{"formula": "unsupported 5-cation-layer ZrO2 (201) slab cleaved from the antipolar Pbca phase", "case": "indices defined for lattice constants 10.1, 5.3, 5.1 Å, nothing adsorbed", "xc": "PBEsol on r²SCAN+rVV10 geometries", "remark": "not checked against measurements", "parent-crystal ΔE vs. bulk monoclinic (P21/c) [meV per cation]": 41.0}
{"formula": "freestanding HfO2 membrane with (001) faces and 2 cation layers, derived from the tetragonal P42/nmc polymorph", "case": "indexed with a = 3.6 Å, b = 3.6 Å, c = 5.2 Å, 2 × (O → 2 F) per 25 Å² surface cell on each side", "xc": "r²SCAN+rVV10", "remark": "not checked against measurements", "parent-crystal ΔE vs. bulk monoclinic (P21/c) [meV per cation]": 127.8}
{"formula": "vacuum-separated Hf0.5Zr0.5O2 (111) slab containing 5 cation planes and constructed from the non-centrosymmetric orthorhombic structure (space group Pca2_1)", "case": "polar axis along c, alternating Hf/Zr layers, 1 OH⁻ added to the positive face and 1 H⁺ to the negative face per 1×2 cell (91 Å²)", "xc": "r²SCAN on r²SCAN+rVV10 geometries", "remark": "not checked against measurements", "parent-crystal ΔE vs. bulk monoclinic (P21/c) [meV per cation]": 54.6}